Computed values

When a (11-20) slab of PtNi2Cu3 (P3m1) (7.8 Å slab) is calculated with HISS, the calculated energy band gap is 0.0 eV.

When a (11-20) film of SrPtAs (about 11 Å thick (on the ordered crystal's own axes)) is calculated with HSE06, the calculated energy band gap is 0.0 eV.

We ran HSE06 on Nb4MnRuIr6 (C2/m) and found that its calculated energy band gap is 0.0 eV.

When an isolated sheet of GeAs2 (Pbam) (2-layer-thick film) is calculated with LDA, the calculated energy band gap is 0.8 eV. In the lab, bulk GeAs2 (orthorhombic GeAs2 type, Pbam) shows a band gap of 1.06 eV.